Crystal  Space group  System  Method  Remark  Result
CoY  P63/mmc  -  r2SCAN  -  density 5.901 g cm⁻³; average nearest-neighbor distance ⟨d_NN⟩ 2.578 angstrom; a-axis lattice constant 4.604 angstrom; c-axis lattice parameter 4.532 angstrom; mean distance d_avg of the 2 nearest atoms from the Co site 2.266 angstrom
CdBe4S5  P3m1  -  HSE06  -  density 3.167 g cm⁻³; average nearest-neighbor distance ⟨d_NN⟩ 2.131 angstrom; a-axis lattice constant 3.536 angstrom; c-axis lattice parameter 29.90 angstrom; mean distance d_avg of the 4 nearest atoms from the S site 2.202 angstrom
GaAlN2  P3m1  -  HSE06  -  density 5.900 g cm⁻³; average nearest-neighbor distance ⟨d_NN⟩ 2.052 angstrom; a-axis lattice constant 2.916 angstrom; c-axis lattice parameter 14.30 angstrom
W2NbTa2Si4  C2/m  -  r2SCAN  -  density 11.02 g cm⁻³; average nearest-neighbor distance ⟨d_NN⟩ 2.592 angstrom; a-axis lattice constant 13.65 angstrom; unit-cell edge length b 3.377 angstrom; c-axis lattice parameter 6.584 angstrom; interaxial angle β in the conventional cell 111.9 °
PdCo4Pt2  R3m  -  PBEsol  -  density 13.72 g cm⁻³; average nearest-neighbor distance ⟨d_NN⟩ 2.524 angstrom; a-axis lattice constant 2.640 angstrom; c-axis lattice parameter 44.06 angstrom; mean distance d_avg of the 12 nearest atoms from the Pt site 2.691 angstrom
Nb8Ru3Zn  P4/mmm  -  PBEsol  -  density 9.488 g cm⁻³; average nearest-neighbor distance ⟨d_NN⟩ 2.741 angstrom; a-axis lattice constant 3.217 angstrom; c-axis lattice parameter 18.80 angstrom; mean first-shell distance ⟨R⟩ for the Nb site 2.944 angstrom
MoPbF6  I4/m  -  r2SCAN  -  density 4.274 g cm⁻³; average nearest-neighbor distance ⟨d_NN⟩ 2.021 angstrom; a-axis lattice constant 6.059 angstrom; c-axis lattice parameter 8.829 angstrom; minimum distance from Pb to any other atom 2.440 angstrom
Bi4Pt3La3  I-43d  -1% biaxial strain parallel to (001)  r2SCAN  -  density 11.50 g cm⁻³; average nearest-neighbor distance ⟨d_NN⟩ 2.926 angstrom; shortest Bi nearest-neighbour distance 2.845 angstrom; d_max from Bi to its first coordination shell 2.866 angstrom; out-of-plane strain normal to (001) 1.219 %
RuMnCl6  C2/m  -  r2SCAN+rVV10  -  density 3.369 g cm⁻³; average nearest-neighbor distance ⟨d_NN⟩ 2.346 angstrom; a-axis lattice constant 6.039 angstrom; unit-cell edge length b 10.57 angstrom; c-axis lattice parameter 6.019 angstrom; interaxial angle β in the conventional cell 108.9 °
LuYSb  P4/nmm  -  r2SCAN  -  density 7.844 g cm⁻³; average nearest-neighbor distance ⟨d_NN⟩ 3.126 angstrom; a-axis lattice constant 4.419 angstrom; c-axis lattice parameter 8.363 angstrom; mean distance d_avg of the 8 nearest atoms from the Lu site 3.161 angstrom
FeY2BiO6  R3  -  HSE06  not the ground state  density 6.453 g cm⁻³; average nearest-neighbor distance ⟨d_NN⟩ 2.117 angstrom; a-axis lattice constant 5.629 angstrom; c-axis lattice parameter 15.15 angstrom; mean distance d_avg of the 6 nearest atoms from the Y site 2.283 angstrom
TaFeB2  Pnma  -  r2SCAN  -  density 11.26 g cm⁻³; average nearest-neighbor distance ⟨d_NN⟩ 2.000 angstrom; a-axis lattice constant 5.336 angstrom; unit-cell edge length b 3.304 angstrom; c-axis lattice parameter 8.646 angstrom; mean distance d_avg of the 14 nearest atoms from the Ta site 2.574 angstrom